Calculated properties

HSE06 gives a (110)-oriented InGeI3 surface [Cmcm, #63] (12.4 Å slab) (remark: doubtful: the cells may differ in a second way, such as a distortion that only some of them made, so their differences needn't come from the stated change) a theoretical smallest direct gap of 2.429 eV.
HISS gives CdGaNO [Pca21, #29] a theoretical smallest direct gap of 2.338 eV and a hole mass (harmonic mean over directions) of 0.540 m_e.
HSE06 gives the (100) surface plane of RbNaO (rubidium sodium oxide) [P4/nmm, #129] (8.1 Å slab) a theoretical smallest direct gap of 1.637 eV.
MS0 predicts that the (100) surface of RbNbAsO5Cl [P4/nmm] (13.4 Å film) has a theoretical smallest direct gap of 3.633 eV.